First-principles data

## amorphous Hf31Y29La26Si14 oxide
r²SCAN+rVV10 results
remark: a learned potential made the glass
ρ: 6.453 g/cc
Young modulus: 105 GPa
mean cationic coordination number ⟨CN⟩: 6.17
mean nearest-neighbour bond distance: 2.236 Å
formation energy per atom (E_form): -3.69 eV per atom

## amorphous Si59Zr24Ge17 oxide
r²SCAN+rVV10 results
remark: a learned potential made the glass
ρ: 3.089 g/cc
Young modulus: 66.7 GPa
mean cationic coordination number ⟨CN⟩: 4.35
mean nearest-neighbour bond distance: 1.766 Å
formation energy per atom (E_form): -2.89 eV per atom

## amorphous Si20In13Te67
r²SCAN+rVV10 results
remark: a learned potential made the glass
ρ: 4.921 g/cc
Young modulus: 19.2 GPa
average CN: 2.84
mean nearest-neighbour bond distance: 2.675 Å
formation energy per atom (E_form): -0.0812 eV per atom

## a-Ga28Ge28Se44 (at.%)
r²SCAN+rVV10 results
remark: a learned potential made the glass
ρ: 4.859 g/cc
Young modulus: 45.4 GPa
average CN: 3.39
mean nearest-neighbour bond distance: 2.474 Å
formation energy per atom (E_form): -0.313 eV per atom

## a-(Al2O3)0.224(HfO2)0.342(TiO2)0.342(Sc2O3)0.092
r²SCAN+rVV10 results
remark: a learned potential made the glass
ρ: 5.416 g/cc
Young modulus: 140 GPa
mean cationic coordination number ⟨CN⟩: 5.66
mean nearest-neighbour bond distance: 1.986 Å
formation energy per atom (E_form): -3.46 eV per atom

## amorphous Ta49Ti40Ga11 oxide
r²SCAN+rVV10 results
remark: a learned potential made the glass
ρ: 6.188 g/cc
Young modulus: 102 GPa
mean cationic coordination number ⟨CN⟩: 5.46
mean nearest-neighbour bond distance: 1.939 Å
formation energy per atom (E_form): -3.03 eV per atom

## a-Ti67Nb28N5 (at.%)
r2SCAN results
remark: a learned potential made the glass
ρ: 5.741 g/cc
average CN: 12.1
mean nearest-neighbour bond distance: 2.895 Å
formation energy per atom (E_form): -0.0383 eV per atom

## a-(HfO2)0.616(Nb2O5)0.163(ZnO)0.221
r²SCAN+rVV10 results
remark: a learned potential made the glass
ρ: 7.473 g/cc
Young modulus: 122 GPa
mean cationic coordination number ⟨CN⟩: 5.95
mean nearest-neighbour bond distance: 2.060 Å
formation energy per atom (E_form): -3.17 eV per atom

## a-Hf0.51Sc0.25La0.24O1.552N0.135
r²SCAN+rVV10 results
remark: a learned potential made the glass
ρ: 7.460 g/cc
Young modulus: 123 GPa
mean cationic coordination number ⟨CN⟩: 6.26
mean nearest-neighbour bond distance: 2.213 Å
formation energy per atom (E_form): -3.59 eV per atom

## a-Ge24As10Sb8Te58 (at.%)
r²SCAN+rVV10 results
remark: a learned potential made the glass
ρ: 5.470 g/cc
Young modulus: 23.1 GPa
average CN: 2.72
mean nearest-neighbour bond distance: 2.694 Å
formation energy per atom (E_form): 0.0538 eV per atom

## a-(Al2O3)0.357(K2O)0.194(SiO2)0.248(SrO)0.202
r²SCAN+rVV10 results
remark: a learned potential made the glass
ρ: 2.823 g/cc
Young modulus: 66.2 GPa
mean cationic coordination number ⟨CN⟩: 5.06
mean nearest-neighbour bond distance: 2.259 Å
formation energy per atom (E_form): -3.02 eV per atom

## Fe42Co20Hf12B26 metallic glass (at.%)
r2SCAN results
remark: a learned potential made the glass
ρ: 8.960 g/cc
average CN: 11.8
mean nearest-neighbour bond distance: 2.491 Å
formation energy per atom (E_form): -0.106 eV per atom

## a-Si0.76Al0.18B0.06O0.825N0.703
r²SCAN+rVV10 results
remark: a learned potential made the glass
ρ: 2.781 g/cc
Young modulus: 156 GPa
mean cationic coordination number ⟨CN⟩: 3.97
mean nearest-neighbour bond distance: 1.701 Å
formation energy per atom (E_form): -2.02 eV per atom

## a-In19Se81 (at.%)
r²SCAN+rVV10 results
remark: a learned potential made the glass
ρ: 4.876 g/cc
Young modulus: 21.4 GPa
average CN: 2.80
mean nearest-neighbour bond distance: 2.573 Å
formation energy per atom (E_form): -0.206 eV per atom

## a-Ge28Sb34Te38 (at.%)
r²SCAN+rVV10 results
remark: a learned potential made the glass
ρ: 5.756 g/cc
Young modulus: 27.7 GPa
average CN: 2.98
mean nearest-neighbour bond distance: 2.765 Å
formation energy per atom (E_form): 0.0742 eV per atom

## a-Ge11.5As34Se54.5 (at.%)
a learned potential results
ρ: 4.138 g/cc
number density of atoms: 32.42 atoms/nm³
mean coordination number (MCN): 2.586

## a-(Ta2O5)0.818(HfO2)0.182
r²SCAN+rVV10 results
remark: a learned potential made the glass
ρ: 7.561 g/cc
Young modulus: 88.6 GPa
mean cationic coordination number ⟨CN⟩: 5.60
mean nearest-neighbour bond distance: 1.971 Å
formation energy per atom (E_form): -3.08 eV per atom

## amorphous Hf36Al33Si31 oxide
r²SCAN+rVV10 results
remark: a learned potential made the glass
ρ: 5.183 g/cc
Young modulus: 109 GPa
mean cationic coordination number ⟨CN⟩: 4.91
mean nearest-neighbour bond distance: 1.893 Å
formation energy per atom (E_form): -3.29 eV per atom

## a-Hf0.57Al0.26La0.17O1.107N0.452
r²SCAN+rVV10 results
remark: a learned potential made the glass
ρ: 7.758 g/cc
Young modulus: 136 GPa
mean cationic coordination number ⟨CN⟩: 5.76
mean nearest-neighbour bond distance: 2.156 Å
formation energy per atom (E_form): -2.99 eV per atom

## a-(ZrO2)0.427(SiO2)0.292(HfO2)0.24(Y2O3)0.042
r²SCAN+rVV10 results
remark: a learned potential made the glass
ρ: 5.426 g/cc
Young modulus: 113 GPa
mean cationic coordination number ⟨CN⟩: 5.68
mean nearest-neighbour bond distance: 2.045 Å
formation energy per atom (E_form): -3.47 eV per atom

## a-(Al2O3)0.6(TiO2)0.4
r²SCAN+rVV10 results
remark: a learned potential made the glass
ρ: 3.451 g/cc
Young modulus: 153 GPa
mean cationic coordination number ⟨CN⟩: 4.93
mean nearest-neighbour bond distance: 1.852 Å
formation energy per atom (E_form): -3.24 eV per atom

## amorphous Al55Sc35Si10 oxide
r²SCAN+rVV10 results
remark: a learned potential made the glass
ρ: 3.227 g/cc
Young modulus: 126 GPa
mean cationic coordination number ⟨CN⟩: 4.87
mean nearest-neighbour bond distance: 1.914 Å
formation energy per atom (E_form): -3.38 eV per atom

## a-(In2O3)0.279(ZnO)0.529(Al2O3)0.191
r²SCAN+rVV10 results
remark: a learned potential made the glass
ρ: 5.477 g/cc
Young modulus: 105 GPa
mean cationic coordination number ⟨CN⟩: 4.75
mean nearest-neighbour bond distance: 2.015 Å
formation energy per atom (E_form): -2.10 eV per atom

## a-Ge17As8Te75 (at.%)
r²SCAN+rVV10 results
remark: a learned potential made the glass
ρ: 5.411 g/cc
Young modulus: 19.6 GPa
average CN: 2.49
mean nearest-neighbour bond distance: 2.691 Å
formation energy per atom (E_form): 0.0832 eV per atom

## a-(In2O3)0.389(SnO2)0.514(GeO2)0.097
r²SCAN+rVV10 results
remark: a learned potential made the glass
ρ: 6.650 g/cc
Young modulus: 111 GPa
mean cationic coordination number ⟨CN⟩: 5.73
mean nearest-neighbour bond distance: 2.107 Å
formation energy per atom (E_form): -1.78 eV per atom

## a-(HfO2)0.705(GeO2)0.259(Al2O3)0.036
r²SCAN+rVV10 results
remark: a learned potential made the glass
ρ: 7.686 g/cc
Young modulus: 125 GPa
mean cationic coordination number ⟨CN⟩: 5.76
mean nearest-neighbour bond distance: 2.025 Å
formation energy per atom (E_form): -3.18 eV per atom

## a-Al0.53La0.19Y0.18Hf0.1O1.108N0.295
r²SCAN+rVV10 results
remark: a learned potential made the glass
ρ: 4.966 g/cc
Young modulus: 116 GPa
mean cationic coordination number ⟨CN⟩: 5.16
mean nearest-neighbour bond distance: 2.128 Å
formation energy per atom (E_form): -3.04 eV per atom

## a-(HfO2)0.655(Al2O3)0.212(BaO)0.133
r²SCAN+rVV10 results
remark: a learned potential made the glass
ρ: 7.001 g/cc
Young modulus: 118 GPa
mean cationic coordination number ⟨CN⟩: 5.87
mean nearest-neighbour bond distance: 2.132 Å
formation energy per atom (E_form): -3.52 eV per atom

## a-(ZrO2)0.734(Ta2O5)0.266
r²SCAN+rVV10 results
remark: a learned potential made the glass
ρ: 6.613 g/cc
Young modulus: 118 GPa
mean cationic coordination number ⟨CN⟩: 6.24
mean nearest-neighbour bond distance: 2.074 Å
formation energy per atom (E_form): -3.37 eV per atom

## a-(SiO2)0.644(Li2O)0.13(ZrO2)0.226
r²SCAN+rVV10 results
remark: a learned potential made the glass
ρ: 2.993 g/cc
Young modulus: 79.1 GPa
mean cationic coordination number ⟨CN⟩: 4.35
mean nearest-neighbour bond distance: 1.831 Å
formation energy per atom (E_form): -3.04 eV per atom

## Si–La–Ca–P–O glass (23.9 at.% Si, 4.2 at.% La, 3.5 at.% Ca, 3.1 at.% P and 65.3 at.% O)
r²SCAN+rVV10 results
remark: a learned potential made the glass
ρ: 2.997 g/cc
Young modulus: 63.1 GPa
mean cationic coordination number ⟨CN⟩: 4.52
mean nearest-neighbour bond distance: 1.875 Å
formation energy per atom (E_form): -3.05 eV per atom

## a-Ga18Ge14As5Te63 (at.%)
r²SCAN+rVV10 results
remark: a learned potential made the glass
ρ: 5.401 g/cc
Young modulus: 23.8 GPa
average CN: 2.89
mean nearest-neighbour bond distance: 2.669 Å
formation energy per atom (E_form): -0.0943 eV per atom